Simulation summary

r²SCAN-D4/SMD//B3LYP-D4 run on the aqueous cleavage of the In-N bond of In(NH2)2(NH3)-NHIn(NH2)2(NH3) (a cluster model of InN) by H2O2 (keeping its O-O bond), 3 further explicit waters, etchant at 1 mol/L, a path on which the metal first binds the new group (remark: this method missed its lab check; includes the metal's uptake of water; the metal may hold too few waters; forms with a further bridge, which can be much lower, were left out) finished: Gibbs energy of the reactant complex relative to the separated reactants (25 °C) = -219.9 kJ/mol, Gibbs energy of the first transition state relative to the separated reactants (In-O forms, 25 °C) = -204.6 kJ/mol, Gibbs energy of the intermediate relative to the separated reactants (with the bond whole and a new group other than water on the metal, 25 °C) = -237.5 kJ/mol, Gibbs energy of the second transition state relative to the separated reactants (In-N breaks, 25 °C) = -191.7 kJ/mol, Gibbs energy of the product complex relative to the separated reactants (25 °C) = -214.9 kJ/mol